{"formula": "BaCoSe₂O₈", "sg": "R-3", "xc": "optPBE-vdW", "highest spin moment of any atom [Bohr magnetons]": 2.605}
{"formula": "Li₂SnF₆", "sg": "P4₂/mnm", "case": "neutral F monovacancy (site 1 of 2), 36-atom host supercell", "xc": "HSE06 hybrid DFT", "theoretical maximum bandgap in the neighbourhood of the Fermi energy [eV]": 3.725, "theoretical energy gap between occupied and unoccupied states [eV]": 2.102, "net spin magnetization integrated over the cell [Bohr magnetons]": 1, "highest spin moment of any atom [Bohr magnetons]": 0.417}
{"formula": "ZnGeO₃", "sg": "Pnma", "case": "substitutional Cu impurity at the Zn site, 1 in every 8 substituted", "xc": "Hartree-Fock", "net spin magnetization integrated over the cell [Bohr magnetons]": 1, "highest spin moment of any atom [Bohr magnetons]": 0.941}
{"formula": "Sc₈Ta (001)", "sg": "I4/mmm", "case": "6.7 Å thick film", "xc": "r²SCAN+SOC", "electronic DOS in a window of about ±0.2 eV centered on the Fermi energy [states/eV per atom]": 1.845}
{"formula": "PbCdSn₂Te₄", "sg": "C2/m", "xc": "HISS", "theoretical min. direct gap [eV]": 1.177, "harmonic mean of the directional hole effective masses [m_e]": 0.157}
{"formula": "HfZrCuSi4", "case": "(001) film, about 7 Å thick (on the ordered crystal's own axes), with Au for the outermost Cu", "xc": "GGA-PBEsol", "work function φ [eV]": 4.5}
{"formula": "ZrCoCu₂", "sg": "Fmmm", "xc": "EAM (force field)", "remark": "doubtful: it relaxed to a cell whose proportions differ from the given one's by over 8%", "stiffness matrix element C44 [GPa]": 55.50, "Poisson's ratio from the Hill-averaged bulk and shear moduli": 0.412, "polycrystalline longitudinal elastic wave velocity v_l [km/s]": 4.426, "transverse sound velocity v_t of the polycrystalline aggregate [km/s]": 1.709, "Debye temperature (elastic) [K]": 242.1}
{"formula": "Ba₃NiO₄", "sg": "R-3c", "xc": "BEEF-vdW", "theoretical energy gap between occupied and unoccupied states [eV]": 0.733}
{"formula": "KFeMo₂O₈ (10-10)", "sg": "P-3m1", "case": "9.8 Å thick film", "xc": "LDA+U", "net magnetization [μB/atom]": 0.4}
{"formula": "CoRh₃Ni₄Cu₆", "sg": "Pm", "xc": "GGA-PBEsol", "average distance between Co and its 12 nearest neighbours [Å]": 2.539, "average distance between Rh and its 12 nearest neighbours [Å]": 2.565}
{"formula": "CoNi (10-11)", "sg": "P-3m1", "case": "4.1 Å thick film", "xc": "GGA-PBEsol", "specific surface energy [J m⁻²]": 3.0}
{"formula": "Al5P2Sb3", "sg": "Imm2", "case": "neutral P-on-Sb antisite (site 1 of 2), 30-atom cell", "xc": "HISS+SOC", "theoretical maximum bandgap in the neighbourhood of the Fermi energy [eV]": 1.338, "theoretical energy gap between occupied and unoccupied states [eV]": 1.338}
{"formula": "FeCu₂Al₄ (0001)", "sg": "R-3m", "case": "13.2 Å thick film", "xc": "r2SCAN meta-GGA", "electronic DOS in a window of about ±0.2 eV centered on the Fermi energy [states/eV per atom]": 0.350, "electron spin polarization in an energy window around E_F [%]": 29.44, "highest spin moment of any atom [Bohr magnetons]": 1.295}
{"formula": "K₂SCl₆ (001)", "sg": "C2/m", "case": "11.1 Å thick film", "xc": "PBEsol+D3", "theoretical band gap [eV]": 2.2}
{"formula": "Ca₃FeN₃ (110)", "sg": "Cmcm", "case": "12.8 Å thick film", "xc": "GGA-PBEsol", "specific surface energy [J m⁻²]": 1.4}
{"formula": "SrPdTe", "sg": "Fdd2", "xc": "MACE-MPA-0 (machine-learned potential)", "volume [Å³ per atom]": 28}
{"formula": "TiPd₂Zn₃ (110)", "sg": "P4mm", "case": "9.0 Å thick film", "xc": "BEEF-vdW", "net magnetization [μB/atom]": 0.1}
{"formula": "BeAg₂SnTe₄ (100)", "sg": "I-42m", "case": "9.1 Å thick film", "xc": "r2SCAN meta-GGA", "electron affinity [eV]": 4.4}
{"formula": "As₂S₅", "sg": "C2/c", "case": "substitutional I impurity at the S site (site 2 of 3), 1 in every 20 substituted", "xc": "B1WC", "theoretical maximum bandgap in the neighbourhood of the Fermi energy [eV]": 1.166, "theoretical energy gap between occupied and unoccupied states [eV]": 0.722, "net spin magnetization integrated over the cell [Bohr magnetons]": 0.990, "highest spin moment of any atom [Bohr magnetons]": 0.168, "experimental value": "undoped As2S5 (amorphous): optical gap = 2.2 eV (optical absorption edge)"}
{"formula": "Mg₅Se₄Te", "sg": "I-4m2", "xc": "GGA-PBEsol", "remark": "without LO-TO splitting", "highest optical phonon frequency at Γ [cm-1]": 317}
{"formula": "Ag2ZnSi2", "sg": "C2/m", "xc": "HSE06 hybrid DFT", "volume [Å³ per atom]": 18}
{"formula": "CrGa₄", "sg": "R-3m", "case": "substitutional Co impurity at the Cr site, 1 in every 5 substituted", "xc": "HSE06 hybrid DFT", "electronic DOS in a window of about ±0.4 eV centered on the Fermi energy [states/eV per atom]": 0.217}
{"formula": "Mg₂HgZnS₄ (100)", "sg": "I-42m", "case": "5.7 Å thick film", "xc": "HISS+SOC", "ionization potential (IP) [eV]": 6.8}
{"formula": "Mg₆AgAl", "sg": "I4/mmm", "xc": "EAM (force field)", "remark": "doubtful: it relaxed to a cell whose proportions differ from the given one's by over 8%", "incompressibility [GPa]": 43}